Computed values

crystal	symmetry	case	method	remark	result
ScHfIr2	#123	(110) surface, 4.4 Å thick film	DFT (r2SCAN)	-	work function 4.00 eV
CaHfN2	#166	-	PET-MAD-S 1.6 (machine-learned potential)	-	formation energy -1.85 eV per atom
ZrSnS4	#31	In-for-Sn substitution (In(Sn)), substitution level 1/4	r2SCAN+rVV10	-	substitution energy 0.58 eV
Pt3Pd2Ga	#12	-	hybrid DFT (HSE06)	doubtful: it includes the strain energy of another functional's geometry	formation energy -0.35 eV per atom
Sc2N	#141	(001) surface, 4.7 Å thick film	DFT (r2SCAN)	-	work function 2.75 eV
Mg2Zn3STe4	R3m	-	PET-OMat-S+D3(BJ) (machine-learned potential)	-	lowest optical phonon at the zone centre (negative if imaginary) 24.60 cm⁻¹
SnPbCd2Br4I4	P-1	-	r2SCAN+rVV10+SOC	doubtful: it includes the strain energy of another functional's geometry	energy of mixing from PbCdBr2I2 and SnCdBr2I2 in the C2/m structure 0.109 meV/atom
dicobalt diphosphate (Co2P2O7)	#14	(010) surface, 4.8 Å thick film	DFT (PBEsol)	not the ground state	surface energy 0.70 J/m²
TiNb5	#12	W-for-Ti substitution (W(Ti)), substitution level 1/4	PET-MAD-S 1.6 (machine-learned potential)	-	substitution energy -0.30 eV
Ba4Mg5La	P4/mmm	-	DFT (r2SCAN)	-	lattice constant a 4.279 Å; lattice constant c 21.65 Å
PtAgCu3	#107	neutral Pt on the Cu site (Pt(Cu)) (next to 9 Cu and 4 Pt), 25-atom supercell	AM05	-	density of states within about 0.4 eV of the Fermi level 0.451 states/eV per atom
Sr3Ta4O12	#204	neutral Ta vacancy (V(Ta)), 38-atom supercell	DFT (LDA)	-	density of states within about 0.4 eV of the Fermi level 0.214 states/eV per atom
ordered AlP0.2Sb0.8	#160	(11-20) surface, 8.5 Å thick film	DFT (LDA)	-	electron affinity 4.20 eV
Sn3Sb6Te7Se5	P1	-	DFT (LDA)	-	calculated band gap 0.21 eV
ordered Mg0.25Cd0.75S0.75Se0.25	#156	(11-20) surface, 8.3 Å thick film	hybrid DFT (HSE06)	-	calculated smallest direct gap 2.899 eV
Cs2Rb2HgBi2	R-3m	-	DFT (PBEsol)	-	mean electron effective mass 0.23 electron masses